compound; space group; system; method; Mg–O distance (4th nearest O atom) [Å]; k_stretch(Mg–O) for the 4th nearest O [eV/Å²]; Mg–O distance (5th nearest O atom) [Å]; k_stretch(Mg–O) for the 5th nearest O [eV/Å²]; Mg–O distance (6th nearest O atom) [Å]; k_stretch(Mg–O) for the 6th nearest O [eV/Å²]
monoclinic ZrO2; P21/c; Mg on Zr's site, charge -2; DFT-HSE06; 2.20; -0.4; 2.25; -0.8; 2.25; -1.2